* TiWNi2Si2 (P21/m), (010) surface, 7.2 Å film: HISS workfunction 4.71 eV